r²SCAN gives the (130) surface plane of Sillén-type BaBiO₂Br a γ_surf of 0.4 J m-2.

r²SCAN gives the (112) surface of MoCoB [Pnma] (no spin) a γ_surf of 3.3 J m-2.